| Formula | Symmetry | Case | Method | Work function [eV] |
|---|---|---|---|---|
| Ca3Bi2O7 | Cmc21 | (010) surface | r2SCAN+rVV10 | 4.7 |
| orthorhombic Ca2Cu3Ge5 | Ibam, orthorhombic | (001)-oriented surface | DFT (r2SCAN) | 3.9 |
| orthorhombic Pd4GeSb | Pnma, orthorhombic | (110)-oriented surface | RPBE | 4.4 |
| tetragonal Rb2AgIn7 | P-4m2, tetragonal | (111)-oriented surface | DFT (r2SCAN) | 3.3 |
| orthorhombic HfTaRe | Imma, orthorhombic | (121)-oriented surface | DFT (r2SCAN) | 4.1 |
| UHf4C5 | R-3m | (10-17) surface | r2SCAN+rVV10 | 3.5 |
| HfZnAl | Imma | (121) surface | DFT (PBEsol) | 4.1 |
| tetragonal LaScPt | P4/nmm, tetragonal | (001)-oriented surface | r2SCAN+rVV10 | 2.6 |
| YSc2Mg2 | Cmcm | (041) surface | DFT (r2SCAN) | 3.2 |
| rhombohedral Mn3FeS6 | R-3, rhombohedral | (11-26)-oriented surface | r2SCAN+rVV10 | 5.4 |
| orthorhombic TiGaGe | Cmcm, orthorhombic | (131)-oriented surface | DFT (r2SCAN) | 4.2 |
| monoclinic Ce3GeTe2 | C2/m, monoclinic | (130)-oriented surface | DFT (r2SCAN) | 3.3 |
| Ba3InN | C2/m | (100) surface | DFT (r2SCAN) | 2.6 |
| cubic Ta3In | Pm-3n, cubic | (100)-oriented surface | DFT (r2SCAN) | 4.1 |
| Sc2GeSe | R-3m | (10-14) surface | r2SCAN+rVV10 | 4.2 |
| hexagonal Nd5Ge3N | P63/mcm, hexagonal | (11-22)-oriented surface | DFT (r2SCAN) | 3.1 |
| tetragonal ZrTi2Ga5 | I4/mmm, tetragonal | (116)-oriented surface | r2SCAN+rVV10 | 4.3 |
| tetragonal LaZrRh | P4/nmm, tetragonal | (001)-oriented surface | r2SCAN+rVV10 | 2.6 |
| orthorhombic Fe2CoB2 | Cmmm, orthorhombic | (101)-oriented surface | DFT (r2SCAN) | 5.0 |
| hexagonal Ti3C2As | P63/mmc, hexagonal | (10-10)-oriented surface | DFT (PBEsol) | 4.4 |
| tetragonal PtCd | P4/mmm, tetragonal | (100)-oriented surface | DFT (r2SCAN) | 4.2 |
| tetragonal Hf2AlSi2 | P4/mbm, tetragonal | (201)-oriented surface | DFT (r2SCAN) | 4.3 |
| tetragonal CuAu6In2 | P42/mnm, tetragonal | (110)-oriented surface | DFT (r2SCAN) | 4.7 |
| tetragonal TlPb4Se5 | I4/mmm, tetragonal | (114)-oriented surface | r2SCAN+rVV10 | 4.7 |